Calculated properties

[r²SCAN+rVV10] MoO2Cl2 adsorbed on the bare (111) facet of Au, non-dissociative adsorption, θ = 0.86 nm⁻² (remark: the real surface's reconstruction is left out): total Bader charge summed over the adsorbate atoms, net of nuclear charge = -0.08 e, work function shift upon adsorption = -0.04 eV
[rev-vdW-DF2] SiH2CH3 on the Co/Si-terminated (100) surface of CoSi at an initial CO coverage of 3.4 nm⁻², surface cell area 1.17 nm²: q_Bader(ads) = 0.16 e, adsorbate-induced work function change = -0.29 eV, maximum harmonic vibrational wavenumber of the adsorbate = 3009 cm-1